Crystal	Space group	Case	Theory	Remark	Result
CsCl-type RuAl(110) / about 10 Å of melt-quenched W2C / CsCl-type RuAl(110) junction	-	3 small samples computed, value for the lowest in energy, bottom layer written first and top layer last, close-packed atomic rows parallel	r2SCAN	this method missed its lab check; a learned potential made the glass; it has moments that may be an artifact	lowest unrelaxed work of separation among the cuts 4.57 J m-2; relaxed work of separation at the weakest rigid cut 4.39 J m-2; rigid work of separation (between the lower RuAl and the W2C) 5.52 J/m²; rigid work of separation (between the W2C and the upper RuAl) 5.31 J/m²
the fcc Cu(111) / about 10 Å of melt-quenched W2B / fcc Cu(111) junction	-	mean of 3 small samples, listed from the bottom up, close-packed rows parallel, the two leads aligned	r2SCAN	this method missed its lab check; a learned potential made the glass; the film has reacted with the leads	lowest unrelaxed work of separation among the cuts 3.08 J m-2; relaxed work of separation at the weakest rigid cut 2.98 J m-2
melt-quenched TaN film of about 20 Å thickness between two fcc Rh(111) crystals	-	lowest-energy of 3 small structures, listed bottom→top, close-packed directions aligned, lower and upper leads twinned	r2SCAN	this method missed its lab check; a learned potential made the glass; it has moments that may be an artifact	lowest unrelaxed work of separation among the cuts 3.61 J m-2; relaxed work of separation at the weakest rigid cut 3.41 J m-2; rigid work of separation between the lower Rh and the TaN 5.78 J m-2; W_sep (rigid), TaN to upper Rh 5.80 J m-2
Ru/a-TiN/Ru junction with an approximately 10 Å film of melt-quenched TiN between hcp Ru(0001) slabs	-	average over 3 small realizations, bottom layer first, close-packed rows parallel	r2SCAN	this method missed its lab check; a learned potential made the glass	lowest unrelaxed work of separation among the cuts 3.80 J m-2; relaxed work of separation at the weakest rigid cut 2.40 J m-2
SiO2	P3121	cleavage on the (0001) plane, α-quartz structure, cut between atomic planes 0.54 Å apart, with O outermost on both sides	PBEsol on rescaled r²SCAN geometries	not checked against measurements	unrelaxed work of separation (both surfaces combined) 6.56 J m-2; σ_max of the rigid traction–separation curve (estimated at the r²SCAN peak position) 52.5 GPa
the CsCl-type RhAl(110) / about 10 Å of melt-quenched TiN / CsCl-type RhAl(110) junction	-	the lowest in energy of 3 small samples, listed from the bottom up, close-packed rows parallel	PBEsol	the same calculation in r2SCAN missed its lab check; a learned potential made the glass	lowest unrelaxed work of separation among the cuts 2.84 J m-2; relaxed work of separation at the weakest rigid cut 2.39 J m-2; rigid work of separation (between the lower RhAl and the TiN) 2.84 J/m²; rigid work of separation (between the TiN and the upper RhAl) 3.36 J/m²
melt-quenched W₂N film of about 10 Å thickness between two fcc Cu(111) crystals	-	lowest-energy of 3 small structures, listed bottom→top, close-packed directions aligned, lower and upper leads twinned	r2SCAN	this method missed its lab check; a learned potential made the glass	lowest unrelaxed work of separation among the cuts 3.10 J m-2; relaxed work of separation at the weakest rigid cut 3.00 J m-2; rigid work of separation between the lower Cu and the W₂N 3.26 J m-2; W_sep (rigid), W₂N to upper Cu 3.33 J m-2
melt-quenched Ta₂N film of about 10 Å thickness between two fcc Ir(111) crystals	-	lowest-energy of 3 small structures, listed bottom→top, close-packed directions aligned, lower and upper leads twinned	PBEsol	the same calculation in r2SCAN missed its lab check; a learned potential made the glass	lowest unrelaxed work of separation among the cuts 4.15 J m-2; relaxed work of separation at the weakest rigid cut 3.95 J m-2; rigid work of separation between the lower Ir and the Ta₂N 6.70 J m-2; W_sep (rigid), Ta₂N to upper Ir 6.43 J m-2
melt-quenched TaN film of about 15 Å thickness between two fcc Cu(111) crystals	-	lowest-energy of 3 small samples, listed bottom to top, close-packed rows parallel, both leads aligned	PBEsol	the same calculation in r2SCAN missed its lab check; a learned potential made the glass	lowest unrelaxed work of separation among the cuts 3.02 J m-2; relaxed work of separation at the weakest rigid cut 2.88 J m-2; rigid work of separation between the lower Cu and the TaN 3.69 J m-2; W_sep (rigid), TaN to upper Cu 3.63 J m-2
Mo/TiN/Mo via interface, bcc (110) on both sides, with ≈5 Å of melt-quenched TiN	-	average over 3 small realizations, bottom layer first, close-packed rows parallel	r2SCAN	this method missed its lab check; a learned potential made the glass; the film has reacted with the leads	lowest unrelaxed work of separation among the cuts 4.97 J m-2; relaxed work of separation at the weakest rigid cut 3.62 J m-2
CsCl-type NiAl(110) / about 10 Å of melt-quenched Ti3SiN4 / CsCl-type NiAl(110) junction	-	3 small samples computed, value for the lowest in energy, bottom layer written first and top layer last, close-packed atomic rows parallel	PBEsol	the same calculation in r2SCAN missed its lab check; a learned potential made the glass	lowest unrelaxed work of separation among the cuts 2.77 J m-2; relaxed work of separation at the weakest rigid cut 2.14 J m-2; rigid work of separation (between the lower NiAl and the Ti3SiN4) 3.94 J/m²; rigid work of separation (between the Ti3SiN4 and the upper NiAl) 3.08 J/m²
Si-terminated fluorite NiSi2(111) / about 10 Å of melt-quenched TiN / Si-terminated fluorite NiSi2(111) junction	-	lowest-energy of 3 small structures, listed bottom→top, close-packed directions aligned, lower and upper leads twinned	RPBE	the same calculation in r2SCAN missed its lab check; a learned potential made the glass	lowest unrelaxed work of separation among the cuts 1.83 J m-2; relaxed work of separation at the weakest rigid cut 1.62 J m-2; rigid work of separation (between the lower NiSi2 and the TiN) 2.16 J/m²; rigid work of separation (between the TiN and the upper NiSi2) 2.45 J/m²
C54 TiSi2(001) / about 10 Å of melt-quenched TaN / C54 TiSi2(001) junction	-	mean of 3 small samples, listed from the bottom up, close-packed rows parallel, with a the shortest axis and c the longest	r2SCAN	this method missed its lab check; a learned potential made the glass; it has moments that may be an artifact	lowest unrelaxed work of separation among the cuts 3.67 J m-2
Si-terminated fluorite NiSi2(111) / about 10 Å of melt-quenched TaN / Si-terminated fluorite NiSi2(111) junction	-	lowest-energy of 3 small structures, listed bottom→top, close-packed directions aligned, lower and upper leads twinned	r2SCAN	this method missed its lab check; a learned potential made the glass	lowest unrelaxed work of separation among the cuts 2.64 J m-2; relaxed work of separation at the weakest rigid cut 2.33 J m-2; rigid work of separation (between the lower NiSi2 and the TaN) 3.48 J/m²; rigid work of separation (between the TaN and the upper NiSi2) 3.16 J/m²
Ru/a-TaN/Ru junction with an approximately 15 Å film of melt-quenched TaN between hcp Ru(0001) slabs	-	3 small samples computed, value for the lowest in energy, bottom layer written first and top layer last, close-packed atomic rows parallel	PBEsol	the same calculation in r2SCAN missed its lab check; a learned potential made the glass	lowest unrelaxed work of separation among the cuts 4.42 J m-2; relaxed work of separation at the weakest rigid cut 3.06 J m-2; rigid work of separation between the lower Ru and the TaN 4.42 J m-2; W_sep (rigid), TaN to upper Ru 5.64 J m-2
the C11b WSi2(110) / about 10 Å of melt-quenched TaN / C11b WSi2(110) junction	-	the lowest in energy of 3 small samples, listed from the bottom up, close-packed rows parallel	PBEsol	the same calculation in r2SCAN missed its lab check; a learned potential made the glass	lowest unrelaxed work of separation among the cuts 4.24 J m-2; relaxed work of separation at the weakest rigid cut 3.50 J m-2; rigid work of separation (between the lower WSi2 and the TaN) 4.72 J/m²; rigid work of separation (between the TaN and the upper WSi2) 4.24 J/m²